Simulation summary

crystal  symmetry  system  method  theoretical bandgap energy [eV]
B$_2$NAs  P-4m2, tetragonal  +3% uniaxial strain along [110]  HSE06  0.6